Simulation summary

## La2AgAuIn2Ga4 (C2), +1.6% biaxial strain in the (001) plane
r2SCAN+SOC results
density of states within about 0.2 eV of the Fermi energy: 0.279 states/eV per atom

## 1T-ZrTe2 (P-3m1), +3% uniaxial strain along [11-20]
HSE06+D3(BJ) results
density of states within about 0.2 eV of the Fermi energy: 0.192 states/eV per atom
average v$_{F}$: 4.937 10⁵ m/s
E$_{strain}$: 5.761 meV atom⁻¹
σ$_{uniaxial}$ (tensile > 0): 2.200 GPa

## CaAuAl (P$\bar{6}$2m)
PBEsol results
electrical resistivity at 300 K: 20 uOhm cm

## AcAgOSe (P4/nmm)
LDA results
remark: doubtful
average high-frequency dielectric constant: 7.823
long-wavelength index of refraction (isotropic average): 2.797